DFT-HSE06 predicts that Cl on Si's site in diamond cubic Si in Fd-3m (net spin 1 μB at charge +2 and 0 μB at charge +1) (remark: the spin is unsure; may be a broken-symmetry spin state; other motions may carry the capture; such barriers missed their lab check, and real ones can be far lower) has a non-radiative electron-capture barrier by Marcus theory, starting from charge state +2 of 2.43 eV. DFT-HSE06 predicts that a W_Hf center in monoclinic HfO2 in #14 (total magnetic moment 0 μB for q = +2 and 1 μB for q = +1) (remark: such barriers missed their lab check, and real ones can be far lower) has a non-radiative electron-capture barrier by Marcus theory, starting from charge state +2 of 1.09 eV.